Calculated properties

We ran LDA on C16H4Cl4N4 [P-1] (remark: doubtful) and found that its harmonic mean of the directional hole effective masses is 1.409 m0.
When monoclinic Zn₂Si₂P₃Sb [C2] is calculated with PBEsol, the harmonic mean of the directional hole effective masses is 0.210 m0, the isotropic shear modulus μ (Hill approximation) is 47.36 GPa, the Young's modulus (Voigt–Reuss–Hill average) is 118.8 GPa, the Hill-averaged Poisson ratio is 0.255 and the polycrystalline P-wave velocity is 5.958 km/s.
We ran PBEsol on orthorhombic Ga₂CaSe₂Te₂ [Cccm] ((001) biaxial strain, ε = +3.6%) and found that its harmonic mean of the directional hole effective masses is 0.560 m0, its energy relative to the unstrained structure is 16.92 meV/atom and its average in-plane normal stress (+ tensile, − compressive) is 2.577 GPa.
We ran HSE06+D3(BJ) on orthorhombic C₃H₇NO₂Te [P2₁2₁2₁] (remark: doubtful) and found that its harmonic mean of the directional hole effective masses is 5.747 m0.